Calculated properties

According to vdW-DF2, CaCu5-type LaCo5 [P6/mmm] (under biaxial strain of -1% in the (0001) plane) has a magnetic moment per atom of 1.13 μ_B/atom. Experimentally, unstrained LaCo5 (CaCu5 type, P6/mmm) has a saturation moment per atom of 1.18 μB (4.2 K).

At the AM05 level, TiV3O8 [P2/m] shows a magnetic moment per atom of 0.25 μ_B/atom.

At the MS2 level, CrFePt3Ni3 [P-4m2] shows a magnetic moment per atom of 1.15 μ_B/atom.

At the PBE level, Fe2PtNi5 [Pmmm] (ε_biax = -3% in the (001) plane, all other strains zero) shows a magnetic moment per atom of 1.16 μ_B/atom.